First-principles data

When cristobalite-type phosphorus oxynitride in #24 is calculated with hybrid DFT (HSE06), the ν of the strongest IR band at the HSE06 level is 1280 cm-1, the HSE06 integrated intensity of the strongest infrared band is 1316 km/mol per formula unit, the HSE06 total integrated infrared absorption intensity per unit volume is 107.46 km/mol per Å³, the strongest IR line intensity normalized to the sum of all IR intensities, calculated with HSE06 is 32 % and the HSE06 maximum zone-center phonon frequency without the non-analytical term correction is 1315 cm-1. When AgCdGaTe3 in Cc is calculated with hybrid DFT (HSE06), the ν of the strongest IR band at the HSE06 level is 176 cm-1, the HSE06 integrated intensity of the strongest infrared band is 141 km/mol per formula unit, the HSE06 total integrated infrared absorption intensity per unit volume is 3.93 km/mol per Å³, the strongest IR line intensity normalized to the sum of all IR intensities, calculated with HSE06 is 18 % and the HSE06 maximum zone-center phonon frequency without the non-analytical term correction is 216 cm-1. When CuMg14ZnO16 in Pmmm is calculated with hybrid DFT (HSE06), the ν of the strongest IR band at the HSE06 level is 388 cm-1, the HSE06 integrated intensity of the strongest infrared band is 5034 km/mol per formula unit, the HSE06 total integrated infrared absorption intensity per unit volume is 65.31 km/mol per Å³, the strongest IR line intensity normalized to the sum of all IR intensities, calculated with HSE06 is 26 % and the HSE06 maximum zone-center phonon frequency without the non-analytical term correction is 633 cm-1. We ran hybrid DFT (HSE06) on orthorhombic yttrium chromite (remark: with a line 96% as strong at 470 cm⁻¹) and found that its ν of the strongest IR band at the HSE06 level is 412 cm-1. We ran hybrid DFT (HSE06) on AgCrF6 in #2 (remark: relaxed again to a b axis 6% longer than its try's, with a line 90% as strong at 500 cm⁻¹) and found that its ν of the strongest IR band at the HSE06 level is 522 cm-1. When Al2AsP in #115 is calculated with hybrid DFT (HSE06), the ν of the strongest IR band at the HSE06 level is 422 cm-1, the HSE06 integrated intensity of the strongest infrared band is 972 km/mol per formula unit, the HSE06 total integrated infrared absorption intensity per unit volume is 20.11 km/mol per Å³, the strongest IR line intensity normalized to the sum of all IR intensities, calculated with HSE06 is 56 % and the HSE06 maximum zone-center phonon frequency without the non-analytical term correction is 422 cm-1.